At the r2SCAN level, Sc<sub>4</sub>SbTeSeS [P2/m, No. 10] shows a mean Se–neighbor distance (6 nearest neighbors) of 2.761 Å and a mean S–neighbor distance (6 nearest neighbors) of 2.606 Å.
At the HISS level, a (001) slab of GaAlP<sub>2</sub> [P2<sub>1</sub>/m, No. 11] (19.3 Å film) shows an EA of 3.67 eV.
According to LDA, a (100) slab of Ag<sub>8</sub>Sb [I4/mmm, No. 139] (4.3 Å film) (remark: doubtful: it includes the strain energy of another functional's geometry) has a surface energy per unit area of 1.40 J m⁻².
According to HSE06, substitutional arsenic on the silicon site in Y<sub>2</sub>Pd<sub>5</sub>Si<sub>2</sub> [P4/mmm, No. 123] (1 in 8) has a ΔE<sub>sub</sub> of 0.04 eV.
At the r2SCAN level, a (10-10) slab of Pt<sub>3</sub>Cu [R-3m, No. 166] (6.3 Å film) shows a DOS within ~0.2 eV of E<sub>F</sub> of 1.229 states/eV per atom.
According to r2SCAN, a (100) slab of In<sub>2</sub>BPAs<sub>2</sub> [Imm2, No. 44] (7.6 Å film) has a nearest-neighbor distance averaged over all atoms of 2.310 Å, a separation of the film's two opposite outermost atomic planes of 6.362 Å and a minimum interatomic distance of 1.930 Å.
According to r2SCAN, a (110) slab of HfV<sub>2</sub>WN<sub>2</sub> [P4mm, No. 99] (6.5 Å film) has a WF of 3.78 eV.
According to vdW-DF3-opt1, a (101) slab of Ti<sub>4</sub>Ru<sub>5</sub>Al [P4/mmm, No. 123] (6.0 Å film) has a WF of 3.86 eV.
At the PBEsol level, neutral zirconium on the silver site in Zr<sub>4</sub>Ag [I4/mmm, No. 139] (25-atom cell, Zr-rich) shows a formation energy of 0.98 eV.
According to r2SCAN, K<sub>5</sub>Li<sub>3</sub>O<sub>4</sub> [P-43m, No. 215] (remark: doubtful) has a harmonic mean of the directional hole effective masses of 7.031 m₀.
According to PBEsol, the (0001) surface of Sc3Rh2 [P-3m1] (16.6 Å film) has a DOS within ~0.2 eV of E<sub>F</sub> of 0.759 states/eV per atom.
According to r²SCAN+rVV10, a neutral aluminum monovacancy (next to 6 Al, 3 Cu and 3 Ni) in Ni<sub>2</sub>CuAl<sub>2</sub> [R3m, No. 160] (35-atom cell, from the pure elements) has a formation energy of 1.49 eV.